First-principles data

Compound; Symmetry; Theory; Remark; Sr2Ca3Ir2–Sr2Ca3Pd2 mixing energy (C2/m endmembers as reference) [meV per atom]
Sr4Ca6Pd3Ir; P1; LDA; doubtful: it includes the strain energy of another functional's geometry; -9.342